First-principles data

When the (1 0 0) facet of orthorhombic IrSbTe in Pca2_1, orthorhombic (12.8 Å thick) is calculated with PBE, the electron affinity χ is 4.57 eV.